{"compound": "SiH3F adsorbed on Si-terminated ZrSi2(021) (axes c < a < b)", "method": "rev-vdW-DF2", "zero-point energy change on adsorption [eV]": 0.02, "net Bader charge on the adsorbate [e]": -0.12, "work function change on adsorption (one adsorbate per 0.92 nm²) [eV]": 0.26, "highest harmonic wavenumber of the adsorbate [cm-1]": 2210}
{"compound": "Al(CH3CH(CH2)CH3)2(Me-amd) adsorbed on Al-terminated Ni2Al3(10-11)", "system": "Me-amd: N,N'-dimethylacetamidinate", "method": "rev-vdW-DF2", "zero-point energy change on adsorption [eV]": 0.02, "net Bader charge on the adsorbate [e]": -1.71, "work function change on adsorption (one adsorbate per 1.93 nm²) [eV]": -0.19, "highest harmonic wavenumber of the adsorbate [cm-1]": 3013}
{"compound": "Zr(CH3O)(MeCp)2(CH3) adsorbed on Al-terminated D023-ZrAl3(110)", "method": "rev-vdW-DF2", "zero-point energy change on adsorption [eV]": 0.05, "net Bader charge on the adsorbate [e]": -0.28, "work function change on adsorption (one adsorbate per 2.45 nm²) [eV]": -0.77, "highest harmonic wavenumber of the adsorbate [cm-1]": 3158}
{"compound": "Al(CH3)3 on the Al-terminated (100) surface of NiAl", "method": "rev-vdW-DF2", "remark": "some starts fell apart, so it may be short-lived", "zero-point energy change on adsorption [eV]": 0.04, "net Bader charge on the adsorbate [e]": -0.44, "work function change on adsorption (one adsorbate per 1.0 nm²) [eV]": -0.33, "highest harmonic wavenumber of the adsorbate [cm-1]": 3011}